Calculated properties

Task: estimate the PBEsol on HSE06 geometries result for a substitutional Ta impurity at the Al site (Ta_Al) in 2H-AlN (charge +1, spin 1/2, about Cs symmetry, nucleus: Al with 4 N at 1.86 to 1.90 Å, 3.2 Å from the atom with the most spin, mean of 2 alike) (remark: the isotropic part lacks core polarization).
Answer: isotropic hyperfine parameter a for ²⁷Al 24.0 MHz and ²⁷Al anisotropic hyperfine constant b (A∥ = a + 2b) 1.73 MHz

Task: estimate the r²SCAN on HSE06 geometries result for a substitutional C impurity at the O site complexed with a substitutional La impurity at the Al site (C_O–La_Al) in alpha-Al2O3 (R-3c) (charge +1, spin 1/2, about C1 symmetry, nucleus: Al with 4 O at 1.75 to 2.14 Å and 1 C at 1.94 Å, 1.94 Å from the atom with the most spin) (remark: this charge is never the stable one; the isotropic part lacks core polarization).
Answer: isotropic hyperfine parameter a for ²⁷Al 80.9 MHz and ²⁷Al anisotropic hyperfine constant b (A∥ = a + 2b) 7.86 MHz